Calculated properties

Compound  Symmetry  System  Method  Remark  Result
ZnO:Ga (P6₃mc) with [Ga] = 8.8×10²⁰ cm⁻³ (2.08% of Zn sites)  -  periodic array of neutral dopants, at the undoped r2SCAN lattice, no spin-orbit coupling  LAK on r²SCAN geometries  not checked against measurements  EF relative to the CB edge (undoped host, equal number of excess electrons, jellium countercharge) 1.026 eV
Au5 Sr1  P6/mmm  averaged over orientations, single crystal with fully diffuse surfaces  PBEsol + a Boltzmann size-effect model  not checked against measurements; its bulk resistivity comes from a calculation that missed its lab check  line resistivity at 295 K (5 nm CD, aspect ratio 1) 48.2 micro-ohm cm; line resistivity at 295 K (10 nm CD, aspect ratio 1) 31.2 micro-ohm cm; line resistivity at 295 K (20 nm CD, aspect ratio 1) 22.6 micro-ohm cm; line resistivity at 295 K (50 nm CD, aspect ratio 1) 17.5 micro-ohm cm
In-Ga-Zn oxide (amorphous, 3:1:1 metal atomic ratio)  -  O atom (of a hydroxyl; neighbours In at 2.18 Å (which has 6 O), In at 2.30 Å (6 O), In at 2.42 Å (5 O); H at 0.972 Å; 0.97 Å from the defect) at interstitial H (charge -1; as a hydroxyl; nearest metals In at 2.7 Å, In at 2.8 Å, In at 2.9 Å, In at 3.0 Å and Zn at 3.1 Å)  HSE06 ΔSCF on r²SCAN geometries  a learned potential made the glass; metals trap two of the electrons, and in HSE06 such forms are almost never as stable as charge +1; includes a lasting rearrangement of the glass; without the cell's charged background, about 0.2 eV higher per unit of positive charge  O 1s XPS binding energy shift vs. the mean over O atoms in the defect-free film 0.84 eV
the reaction C2H2* + O* → CHC* + OH* on Mo(111)  -  -  harmonic transition-state theory on RPBE//rev-vdW-DF2  -  log10 k_fwd (s⁻¹ per site, unit coverages) at 200 °C 2.4; log10 k_fwd (s⁻¹ per site, unit coverages) at 300 °C 4.3; log10 k_fwd (s⁻¹ per site, unit coverages) at 400 °C 5.6; log10 kb (s⁻¹ per site, unit coverages) at 300 °C 4.4
asymmetric 48.2° grain boundary (5 -7 1)/(-1 -1 1) (Σ15) in fcc Al  -  -  r2SCAN  -  distance from the center of the largest interstitial hole to the nearest nucleus 2.20 Å
4H-SiC  P63mc  Cl on C's site, on the hexagonal site of C, net spin 0 μB at charge +1 and 1 μB at charge 0  DD-r²SCAN  the spin is unsure; a lower electronic state was found; such values missed their lab check  vertical luminescence energy for conduction-band electron capture, initial defect charge +1 0.26 eV; vertical optical transition energy for electron ionization at q = 0 1.69 eV; vertical luminescence energy for valence-band hole capture, initial defect charge 0 1.81 eV; E_opt (vertical), hole photoionization to the valence band from charge +1 3.25 eV
gas-phase reaction MoO2Et2 → MoO2Et + Et  -  -  a collision-limit estimate on PBE0-D3(BJ)  not checked against measurements  log₁₀ of the upper-bound high-pressure-limit rate coefficient in s⁻¹ at 200 °C -8.7; log₁₀ of the upper-bound high-pressure-limit rate coefficient in s⁻¹ at 300 °C -3.8; log₁₀ of the upper-bound high-pressure-limit rate coefficient in s⁻¹ at 400 °C -0.3
reaction [In(OH)3–NH2]⁻(aq) + HF2⁻(aq) (In–N cleavage, cluster model of InN in base)  -  3 further explicit waters, etchant at 1 mol/L, a path on which the metal first binds the new group  r²SCAN-D4/SMD//B3LYP-D4  this method missed its lab check; continuum solvation is poor at so high a charge; includes the metal's uptake of water; the metal may hold too few waters  ΔGRC relative to isolated reactants (T = 25 °C) -60.2 kJ mol⁻¹; first transition-state free energy referenced to the reactants at infinite separation (indium–fluorine bond formation, 25 °C) -40.3 kJ mol⁻¹; free energy of intermediate 1 (bond not yet cleaved, new ligand other than water bound to the metal) at 25 °C with respect to the separated reactants -74.6 kJ mol⁻¹; ΔG_TS2 relative to the free reactants (In-F bond forming, T = 25 °C) -67.4 kJ mol⁻¹; free energy of intermediate 2, with the bond unbroken and a new non-aqua ligand on the metal centre, relative to the isolated reactants at 25 °C -86.1 kJ mol⁻¹; Gibbs free energy of TS3 (In-N bond cleavage) relative to the separated reactants at 25 °C -56.2 kJ mol⁻¹
elementary step Mo(NH)F2* → Mo(HF)NF* on β-Mo2N(001) with Mo/N termination  -  -  r²SCAN+rVV10//rev-vdW-DF2  the same calculation in rev-vdW-DF2 missed its lab check; no saddle, and the path may rise further; the top lies below the separated reactants or products  barrier along the proposed path, relative to the adsorbed reactant 1.67 eV
scandium trialuminide  Pm-3m  hop of a host Sc atom into an adjacent Sc vacancy, 4.09 Å jump with fractional vector 1, 0, 0  PBEsol  not checked against measurements; may depend on the cell's size; another atom leaves its site on the way  migration energy Em 5.41 eV
Cu2 K1 Se2  I4/mmm  r2SCAN structure  HSE06 + Boltzmann transport with a constant mean free path  not checked against measurements  Δρ⊥/ρ0 (orbital, averaged over three axes, Bλ = 100 T·nm) 1.4 %; Δρ⊥/ρ0 (orbital, averaged over three axes, Bλ = 1000 T·nm) 41 %; orbital contribution to the longitudinal magnetoresistance at Bλ = 100 T nm, averaged over x, y and z 0.31 %; orbital contribution to the longitudinal magnetoresistance at Bλ = 1000 T nm, averaged over x, y and z 4.7 %
the reaction RhH(PF3)4* + H* → Rh(PF3)4* + H2* on Al/Rh-terminated RhAl(110)  -  -  r²SCAN+rVV10//rev-vdW-DF2  the same calculation in rev-vdW-DF2 missed its lab check; the barrier may be too low, as DFT didn't follow the whole path  barrier height from the separately adsorbed reactants 0.83 eV
gas-phase dissociation MgCp(NCO)⁺ → Mg(NCO)⁺ + Cp  -  -  ωB97M-V//ωB97X-D3(BJ)  not checked against measurements  E_diss at 0 K 2.46 eV
near-interface Sn_Ga in a-SiO2/a-InGaZnO4 (model 2)  -  6.3 Å into the amorphous InGaZnO4 from interface 1  TASK  one site in one model; shallow levels aren't counted  charge state stable throughout the band gap of amorphous InGaZnO4 1 e
(0001)-oriented β-Si3N4 covered by NH2 and NH species at respective areal densities of 6.0 and 6.0 per nm²  -  etch step (*N)2(*NH)Si(OCH3) + H2O(g) → (*N)2Si(OCH3)(OH)···*NH2 (H2O adding across the Si-N back bond (to *NH)), 1.50 nm² cell  r²SCAN+rVV10  charges from the smooth valence density  q_Bader(TS) summed over the atoms from the gas -0.19 e; sum of the Bader charges of the atoms from the gas phase (products adsorbed) -0.33 e
HBr/α-cristobalite SiO2(101) with 4.9 F nm⁻²  -  coverage 0.61 per nm², intact  r²SCAN+rVV10  -  shortest nonbonded H···F distance between adsorbate H and surface F 2.43 Å; maximum change in Br–H bond length upon adsorption 0.003 Å
gas-phase dissociative ionization e⁻ + tBuNH2 → CH3C(CH2)(CH3)NH2 + H⁺ + 2 e⁻  -  parent molecule: tert-butylamine  ωB97M-V//ωB97X-D3(BJ)  -  reaction threshold energy from thermochemistry at 0 K 17.77 eV
two-atom system of uncharged Kr and Ru in free space  -  lowest electronic state found, relative to the separate atoms  scalar-relativistic ωB97M-V  not checked against measurements  E_int at R = 1.4 Å 33.32 eV; E_int at R = 1.5 Å 22.08 eV; E_int at R = 1.6 Å 14.61 eV; E_int at R = 1.8 Å 6.121 eV; E_int at R = 2 Å 2.496 eV; E_int at R = 2.2 Å 1.052 eV
aqueous-phase Si–O bond scission in the SiO2 cluster model Si(OSiH3)2(OH)-OSiH3 by HF in the presence of acetic acid  -  3 further explicit waters, etchant at 1 mol/L, its parts already together, associative path  B3LYP-D4/C-PCM  this method missed its lab check  ΔG at 25 °C from the lower to the upper of the two points defining the ωB97M-V barrier 55.6 kJ mol⁻¹
[Cu(C6H4NO2)(H2O)] in aqueous solution  -  distorted T-shaped, singlet, ligand bound by 1 carboxyl O and 1 ring N; ligand, in any protonation state: picolinate  ωB97M-V/SMD//B3LYP-D4 with no outer waters  a structure keeps a stray imaginary mode  orbital energy of the HOMO -8.506 eV; E_LUMO (possibly a diffuse state) 0.324 eV; solvation free energy (continuum model) -128.6 kJ mol⁻¹; μ 14.61 D
layered hexagonal phase of GaN with an yttrium cation fraction of 8.33%, constrained to stay flat  -  clamped to the wurtzite phase's (0001) plane at +2% biaxial strain, one quasi-random Ga44Y4N48 cell  LDA  the same calculation in HSE06 missed its lab check  theoretical energy band gap (counting any defect levels) 1.8 eV
gas-phase reaction CH3CHCHN(CH3)CH3 → HN(CH3)2 + CH3CCH  -  -  CCSD(T)//PBE0-D3(BJ)  not checked against measurements  enthalpy change for the reaction at 298 K 138.5 kJ mol⁻¹
isomerization of the cyclic adsorbate cyclo[C(CH3)(O)CHCHCHCH]* to ring-opened CH3C(O)CHCHCHCH* on Ir(111)  -  -  rev-vdW-DF2  not checked against measurements  ΔEr (each adsorbed species calculated separately) -0.12 eV
In-Ga-Zn oxide (amorphous, 1:2:1 metal atomic ratio)  -  O atom (bonded to 2 In and 1 Ga; 3.09 Å from the defect) at interstitial H (charge +1; as a hydroxyl; nearest metals Ga at 2.4 Å, In at 2.6 Å, In at 2.7 Å, In at 2.9 Å and In at 3.0 Å)  r2SCAN  not checked against measurements; a learned potential made the glass; without the cell's charged background, about 0.2 eV higher per unit of positive charge; with the core hole its sign may differ  initial-state contribution to the O 1s binding energy shift from the average over O atoms in the defect-free film -0.30 eV; ΔEB(O 1s, initial state) with respect to the same site in the defect-free cell -0.01 eV
monoclinic HfO2(001) on amorphous SiO2  -  Hf atom (bonded to 7 O at 1.92 to 2.77 Å; 3.2 Å from the defect's centre; 0.6 Å into the monoclinic HfO2 from the interface) at interstitial H (charge -1; 1.2 Å into the monoclinic HfO2 from the interface) in a stack  HSE06 ΔSCF  atoms' shifts narrowly missed their lab check; one small model of the interface; the frozen core made Hf's shifts 21% too large in test molecules  EB(Hf 4f, with defect) − EB(Hf 4f, same atom without defect) -0.34 eV
adsorbed Rh(CH2CHCHCH2) on Rh(111)  -  -  rev-vdW-DF2  -  Bader charge on the adsorbate (net) 0.02 e; change in work function due to adsorption of one adsorbate per 1.01 nm² -0.86 eV; maximum harmonic vibrational wavenumber of the adsorbate 3083 cm^-1
amorphous Al2SiO5  -  reaction Si-O + NH3 → Si-NH2 + H-O of one molecule with one Si-O bond, at one 1.61 Å bond picked as typical, with the attacked Si bonded to 4 O, and the leaving O to 1 Si and 1 Al at an angle of 150° to the bond  r²SCAN+rVV10  barely checked against measurements; a learned potential made the glass; other bonds change too; probably about 0.2 eV too low, to judge by coupled cluster on molecules; the search is unsure in glasses with a metal; the highest of 2 saddles; includes the molecule's move from another atom, where it may react more easily; the attacked bond doesn't fully break; a higher saddle may lie on the way  Ea (from the molecule's lowest state next to the bond) 1.05 eV
Ga-Zn-O in the amorphous phase (Ga:Zn at. ratio 2:1)  -  O atom (neighbours Ga at 1.80 Å (which has 4 O), Ga at 1.94 Å (5 O), Ga at 1.97 Å (3 O); 2.9 Å from the defect) at an O vacancy holding one H (charge 0; as H on metal; the missing O was bonded to 2 Ga and 2 Zn; nearest metals Ga at 1.9 Å, Zn at 2.1 Å, Ga at 2.1 Å, Zn at 3.2 Å and Ga at 3.2 Å)  HSE06 on r²SCAN geometries  a learned potential made the glass; this form is never the stable one in HSE06  Ns↑ − Ns↓ in the atom's PAW sphere 0.004 electrons; p component of the local spin magnetization in the PAW sphere 0.046 electrons
LuRh4B4  P42/nmc  r2SCAN structure  LAK  -  average Fermi velocity 4.05 ×10⁵ m/s
polar orthorhombic (Pca21) HfO2 with Mg on 3.12% of the cation sites and compensating vacancies on 1.56% of the O sites  -  (001) film at +2% biaxial strain, one quasi-random Hf31MgO63 cell, single domain, axis 1 the long one and 3 along the polarization as counted from fluorite  LDA  not checked against measurements  effective d33 of a film clamped by its substrate, along the film normal -5.31 pm/V
wurtzite beryllium oxide  P63mc  H_O, with the pure elements as reservoirs  HSE06  not checked against measurements  E_form (EF at midgap) 6.55 eV; equilibrium charge state for a mid-gap Fermi level 1 e; formation energy at the VBM for charge state +1 1.77 eV; formation energy at the VBM for charge state -1 15.91 eV
wurtzite GaN co-doped with Sr (4.17% of cation sites) and Zr (4.17% of cation sites)  -  stress-free, one quasi-random Ga44Sr2Zr2N48 cell  r2SCAN  not checked against measurements  a-axis lattice constant 3.236 Å; lattice parameter c 5.229 Å